B2GP-PLYP-D3(BJ)//ωB97X-D3(BJ) predicts that gas-phase dissociative attachment (e + TiCl₃(NCO) → NCO⁻ + TiCl₃) (remark: not checked against measurements) has a thermochemical threshold energy at 0 K of 0.71 eV. ωB97M-V//ωB97X-D3(BJ) predicts that H atom elimination from Nb(O)H₂ upon gas-phase electron capture to leave the Nb(O)H⁻ anion (remark: not checked against measurements; a ground state's spin is unsure) has a thermochemical threshold energy at 0 K of 1.84 eV. B2GP-PLYP-D3(BJ)//ωB97X-D3(BJ) predicts that the gas-phase dissociative electron attachment e⁻ + SiCpMe → SiMe + Cp⁻ (remark: not checked against measurements) has a thermochemical threshold energy at 0 K of 1.23 eV. PBE0-D3(BJ)//ωB97X-D3(BJ) gives the gas-phase ion-pair formation e⁻ + SiH3(OPh) → SiH3⁺ + OPh⁻ + e⁻ (remark: not checked against measurements) a thermochemical threshold energy at 0 K of 9.77 eV. PBE0-D3(BJ)//ωB97X-D3(BJ) predicts that the gas-phase dissociative ionization e⁻ + SiH2(OiPr) → SiH2 + OiPr⁺ (rearranged) + 2 e⁻ (remark: not checked against measurements) has a thermochemical threshold energy at 0 K of 9.46 eV. B2GP-PLYP-D3(BJ)//ωB97X-D3(BJ) predicts that the gas-phase dissociative ionization e⁻ + C2F5COF → CF2CF2CFO⁺ (rearranged) + F + 2 e⁻ (parent molecule: pentafluoropropionyl fluoride) (remark: this method's mean absolute error is over its lab check's limit) has a thermochemical threshold energy at 0 K of 14.13 eV. r2SCAN-D4//ωB97X-D3(BJ) gives the gas-phase electron-impact dissociative ionization NbI₅ + e⁻ → I⁺ + NbI₄ + 2e⁻ (remark: not checked against measurements; includes a large, rough spin-orbit shift) a thermochemical threshold energy at 0 K of 11.84 eV. ωB97M-V//ωB97X-D3(BJ) predicts that the gas-phase dissociative electron attachment e⁻ + Cu(acac)(C2H4) → Cu(C2H4)⁻ (as loosely held pieces) + acac (acac: acetylacetonato) (remark: not checked against measurements) has a thermochemical threshold energy at 0 K of 3.70 eV. CCSD(T)//ωB97X-D3(BJ) gives the gas-phase ion-pair dissociation e⁻ + MoH₂Cl → MoHCl⁺ (rearranged) + H⁻ + e⁻ (remark: not checked against measurements) a thermochemical threshold energy at 0 K of 9.82 eV. B2GP-PLYP-D3(BJ)//ωB97X-D3(BJ) gives the gas-phase dissociative ionization e⁻ + SiCl3(NHMe) → SiCl3 + NHMe⁺ (rearranged) + 2 e⁻ (remark: not checked against measurements) a thermochemical threshold energy at 0 K of 10.37 eV. ωB97M-V//ωB97X-D3(BJ) gives F⁻ formation from gaseous SiFI₂ by electron-induced ion-pair dissociation, leaving SiI₂⁺ (remark: not checked against measurements) a thermochemical threshold energy at 0 K of 10.02 eV. CCSD(T)//ωB97X-D3(BJ) predicts that F⁻ formation from gaseous SiFClBr₂ by electron-induced ion-pair dissociation, leaving SiClBr₂⁺ (remark: not checked against measurements) has a thermochemical threshold energy at 0 K of 10.83 eV.